Simulation summary

1. pristine Cu(111), surface Cu atom (bonded to 9 Cu, and to Ga of the adsorbate; level with the adsorbate-free surface's top heavy atom; one of 2 alike) beside reacted GaI3 (split into GaI (on Cu) and 2 × I (on Cu)), adsorbed at a surface density of 1.14 × 10¹⁴ per cm²: RPBE ΔSCF on r²SCAN+rVV10 geometries (remark: its lab check passed, but had no case like this; other products may be lower) core-level Cu 2p3/2 binding energy (from the Fermi level, calibrated to one measured line) 932.95 eV, core-level Cu 2p3/2 binding-energy shift (relative to the substrate's own line) 0.14 eV